DFT results

At the OFR2 level, CSiTi$_2$ MAX phase shows a volume per atom of 12.8 Å³ per atom.
At the LDA+U level, Mg2CdZnTe4 in P-4m2 (+2% biaxial strain in the (110) plane) (remark: without LO-TO splitting) shows a top zone-centre optical mode of 292 cm⁻¹.